Computed values

[r2SCAN] SrScRhS4 (Pnma, no. 62): cell volume per atom = 19.9 Å³ per atom
[PBEsol] Co4Rh5Be3 (P4/mmm, no. 123): cell volume per atom = 11.1 Å³ per atom
[r2SCAN+rVV10] Ca2CrSiO7·3H2O (R3, no. 146): cell volume per atom = 10.3 Å³ per atom
[r2SCAN] ZnHf2O5 (Cc, no. 9): cell volume per atom = 11.4 Å³ per atom
[r2SCAN+U] GdMoO3 (Pnma, no. 62): cell volume per atom = 12.6 Å³ per atom
[r2SCAN+rVV10] Rb3TlI4 (R-3m, no. 166): cell volume per atom = 47.0 Å³ per atom
[r2SCAN] Ti3Ag2Ge3 (Cmcm, no. 63): cell volume per atom = 16.9 Å³ per atom
[r2SCAN] KSrNbVO6 (I4_122, no. 98): cell volume per atom = 12.1 Å³ per atom
[r2SCAN] Cu2O3 (Cmmm): cell volume per atom = 9.9 Å³ per atom
[r2SCAN+rVV10] K3Mg3Co5Te4O24 (P312, no. 149), no spin: cell volume per atom = 14.6 Å³ per atom
[r2SCAN] Ba2CuSe3 (Amm2, no. 38): cell volume per atom = 29.4 Å³ per atom
[r2SCAN] ZnGeF4 (P2_1/c, no. 14): cell volume per atom = 15.5 Å³ per atom
[r2SCAN] GaMo3O6 (P1): cell volume per atom = 14.9 Å³ per atom
[r2SCAN+rVV10] Ba2(AsO4)F (P2_1/c, no. 14): cell volume per atom = 17.8 Å³ per atom
[r2SCAN+U] La4NiMn3O12 (P-1, no. 2): cell volume per atom = 11.9 Å³ per atom
[r2SCAN] BaSr2MnPHF4 (R3m, no. 160): cell volume per atom = 18.2 Å³ per atom
[r2SCAN] CoRhSi (Cmcm): cell volume per atom = 12.1 Å³ per atom
[r2SCAN+U] Mn4VO5 (I4/m): cell volume per atom = 10.8 Å³ per atom
[r2SCAN+rVV10] SrIn2Ge2As2 (R-3m, no. 166): cell volume per atom = 26.5 Å³ per atom
[r2SCAN] Ti3MoMn6Al2 (P3m1, no. 156): cell volume per atom = 14.2 Å³ per atom
[r2SCAN+rVV10] Hf2MoO7 (P2_1, no. 4): cell volume per atom = 11.8 Å³ per atom
[r2SCAN+U] AgV2O5 (P2_1/c, no. 14): cell volume per atom = 12.4 Å³ per atom
[r2SCAN+rVV10] YMg3AsP2 (R3m, no. 160): cell volume per atom = 21.0 Å³ per atom
[r2SCAN+rVV10] MgZnPt2S4 (P-4m2): cell volume per atom = 19.7 Å³ per atom
[r2SCAN] Li4IrO4 (C2/m, no. 12): cell volume per atom = 11.2 Å³ per atom
[r2SCAN] Os2SnB (Pmmn, no. 59): cell volume per atom = 14.3 Å³ per atom
[r2SCAN+rVV10] Mg4SnO5 (I4/mmm, no. 139): cell volume per atom = 11.0 Å³ per atom
[r2SCAN] SrRu2Si (P2_1/m, no. 11): cell volume per atom = 20.0 Å³ per atom
[r2SCAN] Ti3Mo13 (Amm2, no. 38): cell volume per atom = 15.6 Å³ per atom
[r2SCAN+rVV10] AuGaHfO3 (P2_1/c, no. 14): cell volume per atom = 13.2 Å³ per atom
[r2SCAN+rVV10] Ag2BiGeO5 (P-1, no. 2): cell volume per atom = 13.3 Å³ per atom
[r2SCAN+rVV10] TiRuS3 (R3c): cell volume per atom = 16.6 Å³ per atom